Calculated properties

Task: estimate the rev-vdW-DF2 result for barium iodide [P-3m1, No. 164].
Answer: formation energy -1.78 eV atom⁻¹
Experiment gives BaI2 (Pnma) a formation enthalpy of -605 kJ/mol, or -2.09 eV/atom (298 K).

Q: What does r2SCAN+rVV10 give for RbAlTi2O6 [C2/m]?
A: The bulk elastic modulus is 72 GPa.

Q: What does HSE give for Na2CaS2 [Pbcn]?
A: The calculated direct band gap is 3.81 eV.

Q: What does r2SCAN+D4 give for diarsenic trioxide [P42/nmc, No. 137]?
A: The mass per unit volume is 4.13 g cm⁻³ and the energy above the convex hull of competing phases is 88 meV atom⁻¹.
As measured, As2O3 (cubic, Fd-3m) has a density of 3.86 g/cm³.

Q: What does r2SCAN+rVV10 give for Rb4N5(N3)I2 [Amm2, No. 38]?
A: The formation energy is -0.56 eV atom⁻¹.

Q: What does r²SCAN give for dysprosium(III) sulfide [R-3c, No. 167] (remark: 4f levels left out)?
A: The calculated bandgap energy is 2.88 eV.
As measured, Dy2S3 (γ, Th3P4-defect structure, I-43d) has an optical gap of 3.0 eV (optical absorption edge).

Q: What does r2SCAN+U give for BiFeF6 [R-3]?
A: The magnetic moment is 0.00 μ_B/atom.

Q: What does r2SCAN+U+rVV10 give for Ba4Sr3V2O11 (barium strontium vanadium oxide) [I4/mmm, No. 139] (remark: the magnetic order is undecided)?
A: The magnetic moment is 0.10 μ_B/atom.